Calculated properties

At the r2SCAN level, the (001) facet of cubic In (#213) (8.1 Å slab) (remark: doubtful) shows a density of states within about 0.2 eV of the Fermi level of 0.408 states/eV per atom.

At the r2SCAN+SOC level, Hg_Al (3-fold site) in rhombohedral Ga₂Al₂N₃P (#160) (substitution level 1/8) shows a density of states within about 0.4 eV of the Fermi level of 0.046 states/eV per atom.

According to r2SCAN+rVV10, the (010) facet of orthorhombic Tl₄InI₅ (#71) (13.7 Å slab) has a calculated smallest direct gap of 2.417 eV.

According to r2SCAN, Cd substituting for In in Ba2In2O5 (P4/mmm) (1 in 8) has a lattice constant a of 4.213 Å, a lattice constant c of 8.374 Å, a mean distance from the doped site to its 5 nearest neighbours of 2.178 Å and a change in volume per atom of 0.349 %.